r2SCAN gives K₂PuCl₆ (#12) a largest spin moment on one atom of 4.346 μB.
HSE06 predicts that MnTe (#136) (lattice fixed to that of ZnTe) has a largest spin moment on one atom of 4.480 μB. In experiments on unstrained MnTe (NiAs type, P63/mmc), the ordered moment is 5 μB (for Mn).
HSE03 gives Ca₂MnCrF₁₀ (#2) (under 6 GPa) a largest spin moment on one atom of 3.739 μB.
mBEEF gives Co₂Pt (#63) (spin-parallel state) a largest spin moment on one atom of 2.008 μB.
DD-r2SCANH predicts that NiGeO₃ (#155) has a largest spin moment on one atom of 1.734 μB.
PBE+U gives KNiSO₄ (#12) a largest spin moment on one atom of 1.850 μB.
v2-sregTM gives Na₂ScCrSe₄ (#10) (spin-parallel state) a largest spin moment on one atom of 2.946 μB.
mBJ gives MgMnMo₂O₈ (#3) (+0.5% biaxial strain parallel to (010)) a largest spin moment on one atom of 4.450 μB.
HSE06 gives BaMoPO₆ (#163) a largest spin moment on one atom of 0.853 μB.
PBEsol+SOC predicts that VAu₃ (#194) has a largest spin moment on one atom of 2.264 μB and a largest orbital moment on one atom, in size of 0.074 μB.
r2SCAN gives NdPt₂Zn₃ (#191) a largest spin moment on one atom of 2.864 μB.
r2SCAN-L gives C4H12Cl2CuN20 (P4nc) a largest spin moment on one atom of 0.638 μB.
HISS predicts that Sn2MnSe3S3 (Cm) (+1.5% biaxial strain in the (001) plane) has a largest spin moment on one atom of 3.922 μB.
PBEsol predicts that NaFeO2 (P2/c) has a largest spin moment on one atom of 3.654 μB. In experiments on NaFeO2 (β, Pna21), the ordered moment is 4.2 μB (for Fe, 290 K).
HSE06 predicts that MnPdSeS₃ (#8) has a largest spin moment on one atom of 3.491 μB.
r2SCAN gives a 2D form of CoCrS₂Br₂ a largest spin moment on one atom of 2.991 μB.